DFT results

Compound; Space group; measured; Theory; Shear modulus [GPa]; Young modulus [GPa]
CaMg30CrO32; P4/mmm; -; r2SCAN+U; 123; 295
RbY21Ni14Si14Cl14; P-6; -; r2SCAN+rVV10; 16; 39
NaLuW₂O₈ (NaLuW); I4̄; -; r2SCAN meta-GGA; 37; 97
BeCrO₄ (beryllium chromate); P3₁21; -; r2SCAN+rVV10; 27; 63
Ga₂CuTa; P4/mmm; -; r2SCAN meta-GGA; 85; 217
Nb20Co3Pt6Al; P2/m; -; r2SCAN meta-GGA; 96; 250
Be₃Zn₂MgTe₆; C2; -; r2SCAN+rVV10; 29; 73
NbBiNa₂O₆; P2₁/c; -; r2SCAN meta-GGA; 86; 209
Ba₃K₂O₄; R3̄m; -; r2SCAN meta-GGA; 24; 60
Sn₆InBiPbTe₉; P3; -; r2SCAN meta-GGA; 20; 49
TiMn₂O₆; P4₂/mnm; -; r2SCAN meta-GGA; 122; 315
BiMg2ScMo6O24; Pc; -; r2SCAN meta-GGA; 22; 49
NiTi11O24; Pmmm; -; r2SCAN+U; 118; 302
Ba3PbO; Imma; -; r2SCAN+rVV10; 26; 65
RbPbCl₃ (rubidium lead trichloride); Pnma; -; r2SCAN+rVV10; 7; 20
Sr8Co15MoO32; Pm; -; r2SCAN+U; 40; 104
Zr₂ScPS₄; R3̄m; -; r2SCAN meta-GGA; 20; 52
Cu₃La₂O₆; Cmmm; -; DFT (PBEsol); 56; 148
KAuIn2S4; P-3m1; -; r2SCAN+rVV10; 15; 42
W₃Al₂Li₂TeO₁₆; P2; -; r2SCAN meta-GGA; 70; 182
MgGd₃HO₅; Cmc2₁; -; r2SCAN meta-GGA; 51; 135
Mg₂Y₂Si₂Te; R3̄m; -; r2SCAN+rVV10; 47; 113
HgMgTe₂; P4̄m2; -; r2SCAN+rVV10; 13; 35
HfS2; Fd-3m; -; r2SCAN+D4; 34; 83
H-lanthanum orthoborate; P2₁/m; -; r2SCAN meta-GGA; 45; 119
TaTiP₂; R3̄m; -; r2SCAN meta-GGA; 68; 176
InP (indium monophosphide); P4₂/mnm; "InP (F-43m): Young's modulus = 89 GPa; InP (zincblende, F-43m): shear modulus = 36.5 GPa (isotropic polycrystal average)"; DFT (PBEsol); 21; 57
Cd₂PbO₄; Pbam; -; r2SCAN meta-GGA; 43; 117
CsLiHfSe3; Cmcm; -; r2SCAN+rVV10; 25; 61
half-Heusler RuZrTe; -; -; r2SCAN meta-GGA; 67; 174
Lu₂BaO₄; Cmcm; -; r2SCAN meta-GGA; 66; 170
OsSbS; Fdd2; -; r2SCAN+rVV10; 107; 264